Computed values

Calculations on Ta₂VCo₆Ni₃ in No. 160 with SevenNet-0 (machine-learned potential) yield a bulk modulus B_0 of 227 GPa.